Computed values

hexagonal GeO$_2$, substitutional Al on the Ge site (Al$_{Ge}$), charge +1, spin 1, about C2 symmetry, nucleus: Ge with 4 O at 1.73 to 1.76 Å, 4.02 Å from the atom with the most spin, mean of 2 alike | r²SCAN on HSE06 geometries | nuclear quadrupole coupling constant C$_Q$ of ⁷³Ge: -15.4 MHz | Voronoi spin population of the atom: -0.001 electrons